Simulation summary

| Formula | Symmetry | Theory | Result |
|---|---|---|---|
| GdBi3V4O16 | C222 | DFT (r2SCAN) | Gd 5d orbital occupancy per atom 1.1; Gd 5d-band center vs. VBM (occupied states) -2.92 eV; Gd 4f orbital occupancy per atom 7.1; Gd 4f-band center vs. VBM (occupied states) -2.48 eV; Bi 6s orbital occupancy per atom 1.8; Bi 6s-band center vs. VBM (occupied states) -7.56 eV |
| ordered CdTe0.2Se0.8 | P3m1 | r2SCAN+rVV10 | Se 4p orbital occupancy per atom 5.2; Se 4p-band center vs. VBM (occupied states) -2.66 eV |
| RbNpTiO5 | C2/c | r2SCAN+U | Rb 4p orbital occupancy per atom 6.0; Rb 4p-band center vs. VBM (occupied states) -9.25 eV; Np 6d orbital occupancy per atom 1.5; Np 6d-band center vs. VBM (occupied states) -3.82 eV; Np 5f orbital occupancy per atom 3.6; Np 5f-band center vs. VBM (occupied states) -1.70 eV |
| Y3PuS6 | P2_1/m | DFT (r2SCAN) | Y 4d orbital occupancy per atom 1.7; Pu 6d orbital occupancy per atom 2.0; Pu 5f orbital occupancy per atom 5.3; Pu 5f-band center vs. VBM (occupied states) -0.84 eV; S 3p orbital occupancy per atom 4.7; S 3p-band center vs. VBM (occupied states) -2.71 eV |
| zinc borate phosphate | Cm | DFT (r2SCAN) | O 2p orbital occupancy per atom 5.2; O 2p-band center vs. VBM (occupied states) -3.26 eV |
| Ti4WRh3 | P4/mmm | DFT (r2SCAN) | Ti 3d orbital occupancy per atom 2.8; occupied Ti 3d band center relative to the Fermi level -2.48 eV; W 5d orbital occupancy per atom 5.2; occupied W 5d band center relative to the Fermi level -2.02 eV; Rh 4d orbital occupancy per atom 8.3; occupied Rh 4d band center relative to the Fermi level -3.53 eV |
| Ni2AgSi4 | R-3m | DFT (r2SCAN) | Ni 3d orbital occupancy per atom 8.9; occupied Ni 3d band center relative to the Fermi level -3.48 eV; Ag 4d orbital occupancy per atom 9.7; occupied Ag 4d band center relative to the Fermi level -5.33 eV; Si 3p orbital occupancy per atom 2.9; occupied Si 3p band center relative to the Fermi level -4.59 eV |
| AcPd3Au2 | P6/mmm | DFT (r2SCAN) | Au 5d orbital occupancy per atom 9.6; occupied Au 5d band center relative to the Fermi level -4.65 eV |
| La4RhIr2 | C2/m | DFT (r2SCAN) | Ir 5d orbital occupancy per atom 8.0; occupied Ir 5d band center relative to the Fermi level -2.70 eV |
| BaGeV2O8 | C2/m | DFT (r2SCAN) | Ba 5p orbital occupancy per atom 5.9; Ba 5p-band center vs. VBM (occupied states) -10.17 eV; Ge 4s orbital occupancy per atom 0.5; Ge 4s-band center vs. VBM (occupied states) -7.43 eV; Ge 4p orbital occupancy per atom 0.9; Ge 4p-band center vs. VBM (occupied states) -4.78 eV |
| Au6SnBi | Pmm2 | DFT (r2SCAN) | Au 5d orbital occupancy per atom 9.7; occupied Au 5d band center relative to the Fermi level -4.48 eV; Sn 5s orbital occupancy per atom 1.8; occupied Sn 5s band center relative to the Fermi level -6.95 eV; Sn 5p orbital occupancy per atom 2.7; occupied Sn 5p band center relative to the Fermi level -3.80 eV |
| Pt2RhSb | Cmmm | DFT (r2SCAN) | Pt 5d orbital occupancy per atom 9.0; occupied Pt 5d band center relative to the Fermi level -3.64 eV; Rh 4d orbital occupancy per atom 8.4; occupied Rh 4d band center relative to the Fermi level -2.43 eV; Sb 5s orbital occupancy per atom 1.6; occupied Sb 5s band center relative to the Fermi level -10.32 eV |
| TiMn5Rh6 | Cmmm | DFT (r2SCAN) | Ti 3d orbital occupancy per atom 2.7; occupied Ti 3d band center relative to the Fermi level -2.61 eV; Mn 3d orbital occupancy per atom 5.5; occupied Mn 3d band center relative to the Fermi level -2.57 eV; Rh 4d orbital occupancy per atom 8.4; occupied Rh 4d band center relative to the Fermi level -2.57 eV |
| rubidium hydrogen sulfate | P2_1/c | DFT (r2SCAN) | O 2p orbital occupancy per atom 4.9; O 2p-band center vs. VBM (occupied states) -2.70 eV |
| Tl2Co(SO4)2·6H2O Tutton salt | - | r2SCAN+U | Tl 6s orbital occupancy per atom 2.0; Tl 6s-band center vs. VBM (occupied states) -2.72 eV; Tl 6p orbital occupancy per atom 0.4; Tl 6p-band center vs. VBM (occupied states) -3.44 eV; Co 3d orbital occupancy per atom 7.2; Co 3d-band center vs. VBM (occupied states) -1.93 eV |
| FrCr5Se8 | C2/m | DFT (r2SCAN) | Cr 3d orbital occupancy per atom 4.7; Cr 3d-band center vs. VBM (occupied states) -2.28 eV; Se 4p orbital occupancy per atom 4.7; Se 4p-band center vs. VBM (occupied states) -2.92 eV |
| Li2TlInS4 | I-4 | DFT (r2SCAN) | Tl 6s orbital occupancy per atom 1.1; Tl 6s-band center vs. VBM (occupied states) -6.00 eV; Tl 6p orbital occupancy per atom 1.5; In 5s orbital occupancy per atom 0.9; In 5s-band center vs. VBM (occupied states) -5.63 eV; In 5p orbital occupancy per atom 1.5 |
| V6Mn5Ir | Immm | DFT (r2SCAN) | V 3d orbital occupancy per atom 3.9; occupied V 3d band center relative to the Fermi level -2.10 eV; Mn 3d orbital occupancy per atom 5.8; occupied Mn 3d band center relative to the Fermi level -2.63 eV; Ir 5d orbital occupancy per atom 7.9; occupied Ir 5d band center relative to the Fermi level -4.22 eV |
| Tl2AgScCl6 | R-3 | r2SCAN+rVV10 | Tl 6s orbital occupancy per atom 2.0; Tl 6s-band center vs. VBM (occupied states) -3.28 eV; Tl 6p orbital occupancy per atom 0.7; Ag 4d orbital occupancy per atom 9.9; Ag 4d-band center vs. VBM (occupied states) -1.51 eV; Sc 3d orbital occupancy per atom 1.5 |
| La2Zn2Al3 | C2/m | DFT (r2SCAN) | La 5d orbital occupancy per atom 2.5; occupied La 5d band center relative to the Fermi level -1.89 eV; La 4f orbital occupancy per atom 0.1; occupied La 4f band center relative to the Fermi level -1.30 eV; Zn 3d orbital occupancy per atom 9.9; occupied Zn 3d band center relative to the Fermi level -7.34 eV |
| Sc4Ni2PdIn | R-3m | DFT (r2SCAN) | In 5s orbital occupancy per atom 1.2; occupied In 5s band center relative to the Fermi level -6.24 eV; In 5p orbital occupancy per atom 2.9; occupied In 5p band center relative to the Fermi level -2.39 eV |
| CsCuSbSe3 | P2_1/m | r2SCAN+rVV10 | Cs 5p orbital occupancy per atom 6.0; occupied Cs 5p band center relative to the Fermi level -8.78 eV; Cu 3d orbital occupancy per atom 9.7; occupied Cu 3d band center relative to the Fermi level -2.34 eV; Sb 5s orbital occupancy per atom 1.8; occupied Sb 5s band center relative to the Fermi level -8.58 eV |
| Pt4Cu3 | R3 | DFT (r2SCAN) | Pt 5d orbital occupancy per atom 9.1; occupied Pt 5d band center relative to the Fermi level -3.40 eV; Cu 3d orbital occupancy per atom 9.8; occupied Cu 3d band center relative to the Fermi level -2.39 eV |
| CsCdRhBr6 | P312 | r2SCAN+rVV10 | Br 4p orbital occupancy per atom 5.4; Br 4p-band center vs. VBM (occupied states) -1.97 eV |
| Ba5CaZn4 | P4/mmm | DFT (r2SCAN) | Ba 5p orbital occupancy per atom 6.0; occupied Ba 5p band center relative to the Fermi level -14.16 eV; Zn 3d orbital occupancy per atom 10; occupied Zn 3d band center relative to the Fermi level -7.18 eV |
| Ti4Nb3Sn | P4/mmm | DFT (r2SCAN) | Sn 5p orbital occupancy per atom 3.1; occupied Sn 5p band center relative to the Fermi level -3.13 eV |
| MgIr3(SO4)6 | R3 | DFT (r2SCAN) | Ir 5d orbital occupancy per atom 6.9; occupied Ir 5d band center relative to the Fermi level -2.48 eV; S 3p orbital occupancy per atom 1.2; occupied S 3p band center relative to the Fermi level -7.95 eV; O 2p orbital occupancy per atom 4.9; occupied O 2p band center relative to the Fermi level -4.80 eV |
| LaMnInTe3 | Cmcm | r2SCAN+rVV10 | La 5d orbital occupancy per atom 1.9; La 4f orbital occupancy per atom 0.2; La 4f-band center vs. VBM (occupied states) -1.36 eV; Mn 3d orbital occupancy per atom 5.4; Mn 3d-band center vs. VBM (occupied states) -3.34 eV; In 5s orbital occupancy per atom 1.9 |
| Ca6RhSb2 | P-62m | r2SCAN+rVV10 | Rh 4d orbital occupancy per atom 9.0; occupied Rh 4d band center relative to the Fermi level -1.83 eV; Sb 5s orbital occupancy per atom 1.8; occupied Sb 5s band center relative to the Fermi level -9.47 eV; Sb 5p orbital occupancy per atom 4.9; occupied Sb 5p band center relative to the Fermi level -2.61 eV |
| NiSbF | Pmmn | DFT (r2SCAN) | Ni 3d orbital occupancy per atom 8.8; occupied Ni 3d band center relative to the Fermi level -1.65 eV; Sb 5s orbital occupancy per atom 1.7; occupied Sb 5s band center relative to the Fermi level -9.44 eV; Sb 5p orbital occupancy per atom 2.9; occupied Sb 5p band center relative to the Fermi level -3.84 eV |
| LaZn | Cmcm | DFT (r2SCAN) | La 5d orbital occupancy per atom 2.6; occupied La 5d band center relative to the Fermi level -1.30 eV; La 4f orbital occupancy per atom 0.1; occupied La 4f band center relative to the Fermi level -0.87 eV; Zn 3d orbital occupancy per atom 9.9; occupied Zn 3d band center relative to the Fermi level -7.18 eV |
| K2NaPO4 | I-4 | DFT (r2SCAN) | K 3p orbital occupancy per atom 6.0; K 3p-band center vs. VBM (occupied states) -12.12 eV; P 3p orbital occupancy per atom 1.1; P 3p-band center vs. VBM (occupied states) -4.26 eV; O 2p orbital occupancy per atom 5.2; O 2p-band center vs. VBM (occupied states) -1.95 eV |